Crystal & Symmetry & Method & Computed band gap [eV] \\
\hline
TlRbO2 & R-3m, No. 166 & HSE & 2.0 \\
CoSi2O5 & Cccm, No. 66 & r²SCAN+U & 4.0 \\